At the r2SCAN with HSE06 band edges level, the point defect V_Ge in γ-germanium(IV) nitride (space group Fd-3m, #227) (16d site (0.5, 0.5, 0.5)) shows a transition level (3-/4-) above Ev of 2.29 eV and a transition level (3-/4-) below Ec of 1.15 eV.
According to r2SCAN+rVV10 with HSE06 band edges, the point defect Li_Mg in magnesium thioaluminate (space group R-3m, #166) has an acceptor level (0/-) above Ev of 0.77 eV and an acceptor level (0/-) below Ec of 2.21 eV.
At the DD-RSH-CAM level, F vacancy in Ag2ZnAlF7 (space group Imma) (site 4e at 0 0.25 0.86) shows a transition level (+/-) above Ev of 5.61 eV and a transition level (+/-) below Ec of 1.71 eV.
According to r2SCAN with HSE06 band edges, the point defect Tm_Hf in rutile hafnia (space group P42/mnm, #136) (remark: further charges may be stable) has a number of unpaired spins in the 0 charge state (4f electrons not counted) of 1 and a number of unpaired spins in the -1 charge state (4f electrons not counted) of 0.00.
At the r2SCAN+rVV10 level, the (100) surface of Ba4Zr3S10 (space group I4/mmm) (ending in Ba4Zr3S10 over Ba4Zr3S10, from the bulk band edges) shows an IP of 4.8 eV.
According to r2SCAN with HSE06 band edges, the point defect Mg_Al in AgCuAl2S4 (space group I-42m, #121) (in the growth limit that most favours this defect) has a charge-state 0 formation energy (EF at the VB maximum) of 0.77 eV and a charge-state -1 formation energy (EF at the VB maximum) of 1.01 eV.
At the DFT (r2SCAN) level, the (111) face of Fe2AlGe (space group P4/mmm, #123) (terminated by Fe2AlGe over Fe2AlGe) shows an E_surf of 1.0 J m-2.
At the DFT (r2SCAN) level, the (001) face of CaFe2O4-type strontium scandate (terminated by O over SrO) shows an E_surf of 1.2 J m-2.
At the hybrid DFT (HSE06) level, the (120) face of Ag2CdSiS4 (space group Pmn21, #31) (terminated by Ag over S, Cd (out of CdS), S (out of CdS) and S, from the bulk band edges) shows an E_vac − E_CBM of 3.8 eV.
According to r2SCAN+rVV10 with HSE06 band edges, interstitial H in cinnabar-type HgSe (space group P3221) (remark: further charges may be stable) has a transition level (+/-) above Ev of 1.35 eV and a transition level (+/-) below Ec of 0.07 eV.
According to DFT (r2SCAN), the (101) face of PrRhGe3 (space group I4mm, #107) (terminated by Ge over Ge and Rh) has an E_vac − EF of 4.7 eV.
According to DFT (r2SCAN), a nearest-neighbor Mg_Si–Ti_Si pair in beta-silicon nitride has a ΔE relative to the closest pair (lowest found, q = -2, d = 3.89 Å) of -0.14 eV.
According to hybrid DFT (HSE06), the (0001) surface of CaCrTeO6 (space group P-31c) (ending in half a plane of Ca over 3 O, from the bulk band edges) has an IP of 6.0 eV.
According to r2SCAN with HSE06 band edges, the point defect V_N in LiSr2(CN2)Br3 (space group Fd-3m, #227) (in the growth limit that most favours this defect) has a charge-state +1 formation energy (EF at the VB maximum) of -2.71 eV, a charge-state 0 formation energy (EF at the VB maximum) of 1.52 eV, a charge-state -1 formation energy (EF at the VB maximum) of 6.10 eV, a charge-state -2 formation energy (EF at the VB maximum) of 11.16 eV and a charge-state -3 formation energy (EF at the VB maximum) of 16.88 eV.
According to r2SCAN+U, the (001) face of Ag3FeV2O8 (space group C2/c, #15) (terminated by half a plane of Ag over O, from the bulk band edges) has an IP of 5.8 eV.
According to r2SCAN with HSE06 band edges, the point defect Rh_Zn in spinel zinc rhodium oxide has an acceptor level (0/-) above Ev of 2.31 eV and an acceptor level (0/-) below Ec of 0.59 eV.
According to DFT (r2SCAN), the point defect V_Sr^× in quasi-skutterudite Sr3Ir4Sn13 (strontium chemical potential at its upper limit) (remark: Another defect let the crystal relax to a form that is 3 meV per atom lower, so the crystal may be unstable, though in a metal so small a gain may come from the sampling of k-points) has a formation enthalpy of 3.0 eV.
At the hybrid DFT (HSE06) level, the (001) surface of Sr2BiGaO6 (space group I4/m) (ending in Sr2O2 over BiGaO4, from the bulk band edges) shows an E_vac − E_CBM of 3.2 eV.
At the r2SCAN+rVV10 with HSE06 band edges level, the point defect V_Sn in Sr3SnAs4 (space group Pnma, #62) (remark: further charges may be stable) shows an E_ZPL (electron capture, initial charge +2) of 0.77 eV and a reorganisation energy λ for electron capture by a centre of charge +2 of 0.52 eV.
At the DFT (r2SCAN) level, the (001) face of tetragonal inverse spinel magnesium orthostannate (terminated by half a plane of Mg over MgSnO4) shows an E_surf of 1.4 J m-2.
At the hybrid DFT (HSE06) level, the (100) surface of BaGe2 (space group Pnma) (ending in Ba over Ge, from the bulk band edges) shows an E_vac − E_CBM of 1.9 eV.
At the r2SCAN+rVV10 level, PdPt3Se8 (space group R-3m, #166) shows a calculated band gap of the monolayer of 1.02 eV, a calculated smallest direct gap of the isolated layer of 1.32 eV and a calculated single-layer band gap including spin-orbit interaction of 0.83 eV.
At the DFT (r2SCAN) level, one silver and one magnesium atom with their lattice sites swapped in Ag2MgSnS4 (space group I-4, #82) (charge: 0) shows a swap energy ΔE_swap for two nearby atoms of 0.37 eV.
According to hybrid DFT (HSE06), a vanadium atom occupying a magnesium lattice site in MgGa2SiAs4 (space group I-42m, #121) has a donor level (+/0) above Ev of 0.76 eV and a donor level (+/0) below Ec of 0.79 eV.
According to r2SCAN+rVV10, LiSe2Br6 (space group C2/m, #12) has a distance between the nearest selenium and bromine atoms of 2.32 Å and a distance between the nearest lithium and bromine atoms of 2.61 Å.
At the r2SCAN with HSE06 band edges level, Pd vacancy in Nb2Pd3Se8 (space group Pbam) (site 2a at 0 0 0, in the growth that favours it most) shows a charge-state +2 formation energy (EF at the VB maximum) of 0.62 eV, a charge-state 0 formation energy (EF at the VB maximum) of 1.40 eV, a charge-state -1 formation energy (EF at the VB maximum) of 2.01 eV and a charge-state -2 formation energy (EF at the VB maximum) of 2.88 eV.
At the r2SCAN+rVV10 level, the (101) surface of AgCuIn2Te4 (space group I-4) (ending in Te over In and Te, from the bulk band edges) shows an E_vac − E_CBM of 4.6 eV.
At the DFT (r2SCAN) level, the (100) surface of RuIn3 (space group P42/mnm) (ending in half a plane of In over RuIn2, from the bulk band edges) shows an E_vac − E_CBM of 3.8 eV.
At the DFT (r2SCAN) level, the (112) face of Zr4CuSi4 (space group C2/m, #12) (terminated by Si over ZrSi) shows a change in distance of the outermost Si atoms from the slab midplane on relaxation of 0.02 Å.
According to DFT (r2SCAN), a dilute V solute on Ti's site in rock-salt TiC (space group Fm-3m) (remark: with a chemical potential of -1.96 eV for the replaced atom) has an impurity solution energy relative to its pure element of -1.20 eV.
At the r2SCAN+rVV10 level, the (001) surface of Ba2In5P5 (space group Pnma) (ending in P over In) shows an E_surf of 0.9 J m-2.
At the DFT (r2SCAN) level, the (101) face of Fe6GeSi (space group P4/mmm, #123) (terminated by half a plane of Fe over GeSi, 2 Fe and 2 Fe and, on the other side, terminated by half a plane of Fe over 2 Fe, 2 Fe and GeSi) shows a surface energy averaged over both terminations of 2.12 J m-2 and a mean surface stress (fxx + fyy)/2 (tension positive) of 2.0 N/m.